Computed values

r2SCAN+rVV10 run on Cd2OF2 (P-3m1, trigonal), (0001)-oriented surface finished: surface formation energy = 0.37 J/m2